Compound & Space group & Case & Functional & Result \\
\hline
Hf4CuZn & P4/mcc & neutral Zn-on-Hf antisite, 24-atom cell, from the pure elements & PBEsol & formation energy 0.37 eV \\
fcc iridium & - & substitutional platinum, substitution level 1/27 & PBEsol & substitution energy 0.28 eV \\
(110) dicobalt silicide surface & Pnma, #62 & 7.3 Å slab & r2SCAN & work function 4.65 eV \\
TiMo2Al2 & - & (100) film, about 10 Å thick (on the ordered crystal's own axes), with Pt for the outermost Al & BEEF-vdW & computed band gap 0.00 eV \\